First-principles data

AgCd2GaSe4 (Pm, No. 6)
functional: r²SCAN+rVV10
density: 5.57 g/cm³
lab value: AgCd2GaSe4 (orthorhombic wurtzite superstructure): density = 5.763 g/cm³ (calculated from lattice parameters)

Li2Y2US6 (C2/m, No. 12)
functional: r²SCAN shifted to the HSE06 gap
long-wavelength limit of the optical refractive index n_∞: 2.22
ε_inf: 4.93
refractive index n (λ = 589 nm): 2.31
optical birefringence (λ → ∞): 0.143
589 nm birefringence: 0.171
Abbe number (ν_d): 17

CuCdCr4Se8 (F-43m)
functional: r²SCAN
Cu magnetic moment: -0.17 μ_B
Cr magnetic moment: 2.92 μ_B

AuAt (C2/m, No. 12)
functional: r²SCAN+rVV10
formation energy from the elements: 0.10 eV atom⁻¹

CaSc2HfO6 (R3)
functional: r²SCAN
bulk modulus divided by modulus of rigidity: 2.14
speed of longitudinal sound waves: 7.05 km/s
shear wave velocity: 3.78 km/s
mean sound velocity v_m: 4.22 km/s
Θ_D: 543 K
theoretical minimum κ_L: 1.5 W/mK

Y3Mg3RhPtCu (P-6, No. 174)
functional: r²SCAN
modulus of rigidity: 24.3 GPa
Young's modulus (Y): 66.1 GPa
transverse contraction ratio: 0.36
density: 6.18 g/cm³
bulk modulus −V(∂P/∂V): 79.6 GPa
A_U: 0.48

Sr2Pt4Ga3Bi (P-4m2, No. 115)
functional: r²SCAN
real part of the dielectric function at 633 nm: -11
ε_2 at 633 nm: 17

YCuAl (Pnma, No. 62)
functional: r²SCAN
cell volume per atom: 19.2 Å³/atom